First-principles data

| crystal | system | theory | remark | O 1s XPS binding energy shift vs. the mean over O atoms in the defect-free film [eV] |
|---|---|---|---|---|
| a-InGaZnO₄ (cooling rate 3 K/ps) | O atom (neighbours Ga at 1.80 Å (which has 4 O), Zn at 1.94 Å (4 O), Zn at 1.95 Å (4 O)), quenched sample no. 1, free of defects | HSE06 ΔSCF on r²SCAN geometries | not checked against measurements; a learned potential made the glass | -0.34 |